Computed values

VTiHf2N4 (Cmmm) | PET-OMat-S (machine-learned potential) | shear modulus (VRH average): 132.8 GPa | polycrystalline Young's modulus (Hill): 337.7 GPa | Hill-averaged Poisson ratio: 0.271
GaScGeSiO7 (P1) | SevenNet-l3i5 (machine-learned potential) | shear modulus (VRH average): 55.29 GPa | polycrystalline Young's modulus (Hill): 146.1 GPa | largest normal-mode wavenumber at the simulation cell's Brillouin-zone center: 1015 cm⁻¹ | Hill-averaged Poisson ratio: 0.321 | polycrystalline longitudinal sound velocity: 7.036 km/s | polycrystalline transverse sound velocity: 3.613 km/s
B1 SrTe(110) surface, 11.9 Å film | r2SCAN | mean nearest-neighbour distance: 3.285 Å | extent of the slab's atomic coordinates along the surface normal: 9.584 Å | minimum nearest-neighbour distance: 3.221 Å
ordered In0.75Ga0.25N (Cm) | HSEsol | calculated minimum direct band gap: 1.005 eV
CoCu (C2/m) | MEAM (force field) | average volume per atom: 11.6 Å3/atom
ZrRbCsCl6 (F-43m) | SCAN (remark: doubtful) | harmonic average of the effective mass of holes over crystal directions: 1.851 mₑ
Al2ZnO4 spinel, Al_Zn^0 center, 28-atom cell, from the pure elements | SevenNet-l3i5 (machine-learned potential) | formation enthalpy: -0.50 eV
15R-SiC | PBEsol | unit-cell edge length a: 3.078 Å | unit cell dimension c: 37.77 Å; vs observed: a = 3.079, c = 37.78 Å (15R)
In3AlSc2N6 (Cm) | PBEsol | E_form: -0.76 eV/atom
Ba2LiOsO6 (Fm-3m), W substituting for Os, 1 in 4 | revPBE (remark: doubtful: it includes the strain energy of another functional's geometry) | ΔE_sub: -4.53 eV
MoSSe (P63mc) | LDA | effective mass of electrons: 0.54 mₑ
ordered BeTe0.25Se0.75 (P-43m) | GLLB-SC | harmonic average of the effective mass of holes over crystal directions: 0.355 mₑ
Mg4AsBr5 (P-62m) | r2SCAN | bulk modulus B: 31 GPa
Pb4S3Se (R-3m), (10-10) surface, 3.7 Å film | PBE | E_surf: 0.37 J/m^2
Ta2C (I4/mcm) | LDA | average DOS within approximately ±0.4 eV of the Fermi level: 0.459 states/eV per atom
CuAgI2 (P-4m2) | MACE-MPA-0 (machine-learned potential) | shear modulus (VRH average): 8.62 GPa | polycrystalline Young's modulus (Hill): 23.73 GPa | largest normal-mode wavenumber at the simulation cell's Brillouin-zone center: 120.2 cm⁻¹
monoclinic WO3 (P21/c), neutral W vacancy (site 1 of 2), 32-atom cell | HSE06 (remark: doubtful) | calculated largest energy gap near the Fermi level: 1.569 eV; vs observed: undoped WO3 (P21/c): band gap 2.6 eV
ordered SnS1.4Se0.6 (Cm), two-dimensional (2D) nanosheet, 1 layer | PBE+D3(BJ) | mean nearest-neighbour distance: 2.607 Å | geometric thickness (center to center of the outermost atoms): 3.378 Å | unit-cell edge length a: 3.720 Å | cell length b: 32.08 Å
ordered In0.4Ga0.2Al0.4Sb(100) surface (Imm2), 6.8 Å film | LDA | conduction band minimum below the vacuum level: 4.69 eV
ordered W0.5Mo0.5N (P3m1) | PET-OMAD-S (machine-learned potential) | bulk modulus B: 272 GPa
NbTaC (P3m1) | PBEsol | bulk modulus B: 254 GPa
AgLaO2 (R-3m) | HSE06@PBE | calculated energy band gap: 4.27 eV
alpha-PbF2 (Pnma), Au substituting for Pb, 1 in 8 | LDA | M_tot per cell: 1 Bohr magnetons | maximum atom-resolved spin moment: 0.564 Bohr magnetons
CdAs2 (I4122) | HSE06@PBE | calculated energy band gap: 0.78 eV; vs observed: band gap 1.0 eV (approximate value, crystalline)
ordered In0.5GaAl0.5O3 (Cm), In_Ga^0 center (4-fold site), 30-atom cell, from the pure elements | MACE-MPA-0 (machine-learned potential) | formation enthalpy: 1.66 eV
Bi5SbAs6 (Cm) | SevenNet-l3i5 (machine-learned potential) | bulk modulus B: 26 GPa
Al4CuTi (I4/mmm), Ge_Al center, 25% Ge | PBE (remark: doubtful) | average DOS within approximately ±0.4 eV of the Fermi level: 0.423 states/eV per atom
AuCu2AsSe4 (P-42m) | PBE | calculated energy band gap: 0.00 eV
NbSiC2 (R3m), (11-20) surface, 4.8 Å film | AM05 | average DOS within approximately ±0.2 eV of the Fermi level: 0.278 states/eV per atom
ordered Rb0.5K0.5Re2As2(010) surface (C2/m), 4.0 Å film | PBEsol | average DOS within approximately ±0.2 eV of the Fermi level: 0.977 states/eV per atom
CoFe3 (Cmmm) | WC | magnetic moment: 2.29 Bohr magnetons per atom; vs observed: CoFe3 (phase not stated): saturation moment per atom 2.5 μB (approximate peak value of Fe-Co alloys near this composition)
PbAu2 (I41/amd) | r2SCANh | calculated energy band gap: 0.00 eV; vs observed: PbAu2 (Fd-3m): band gap 0 eV (a metal, no gap)